Calculated properties

When L21 Co2HfAl is calculated with DFT (r2SCAN), the interband part of Im ε(ω) at a photon energy of 0.5 eV is 12, the interband part of Im ε(ω) at a photon energy of 0.75 eV is 12, the interband part of Im ε(ω) at a photon energy of 1 eV is 10, the interband part of Im ε(ω) at a photon energy of 1.25 eV is 10, the interband part of Im ε(ω) at a photon energy of 1.5 eV is 14 and the interband part of Im ε(ω) at a photon energy of 2 eV is 17.